{"formula": "Rb2PtH6", "sg": "Fm-3m", "xc": "r²SCAN", "crystallographic density D_x [g/cm^3]": 4.02, "E_hull (compound itself excluded from the hull) [meV atom⁻¹]": -101, "cohesive energy per atom [eV atom⁻¹]": 2.83}
{"formula": "Ca2YInSe4", "sg": "Cmmm", "xc": "HSE06", "computed smallest valence-to-conduction band separation at the same k-point [eV]": 1.71}
{"formula": "Ca4PtAu2Pb", "sg": "P4/mmm", "xc": "r²SCAN", "atomic volume [Å^3/atom]": 24.3}
{"formula": "Sc6Ta3N7", "sg": "R-3m", "xc": "r2SCAN, from the Fermi surface", "mean plasma energy ħω_p [eV]": 2.48}
{"formula": "AlB3O6", "sg": "P21/c", "xc": "r2SCAN+rVV10", "E_form [eV atom⁻¹]": -2.74}
{"formula": "Ni3PbBiS2", "sg": "R-3m", "xc": "r²SCAN", "computed E_g [eV]": 0.00}
{"formula": "Sr(N3)2", "sg": "C2/c", "xc": "r²SCAN", "atomic volume [Å^3/atom]": 14.7}
{"formula": "TlCrCl3", "sg": "I4/m", "xc": "PBE", "site magnetic moment (max.) [Bohr magnetons]": 2.95, "saturation magnetization [T]": 0.00, "min(E_non-FM) − E_FM [meV per magnetic atom]": -283}
{"formula": "RbCeTe2", "sg": "R-3m", "xc": "r2SCAN+rVV10", "computed E_g [eV]": 1.01}
{"formula": "NiMnF6", "sg": "R-3", "xc": "r²SCAN", "E_form [eV atom⁻¹]": -2.53}
{"formula": "BiOBr", "sg": "Pnma", "xc": "HSE06", "computed smallest valence-to-conduction band separation at the same k-point [eV]": 3.82, "experiment": "BiOBr (P4/nmm): smallest direct gap 3.0 eV (293 K, optical absorption)"}
{"formula": "Au5S2Br", "sg": "Cmme", "xc": "r2SCAN+rVV10", "E_form [eV atom⁻¹]": -0.06}